Formula, Case, Functional, Remark, (+1/0) charge transition level above the VBM of amorphous InGaZnO₄ [eV]
V_O + 2 F near the a-SiO₂/a-InGaZnO₄ interface, "d_int = 0.3 Å (in a-SiO₂, from interface #1)", HISS, one site in one model; its depth differs with its charge; the same calculation in HSE06 missed its lab check, 1.20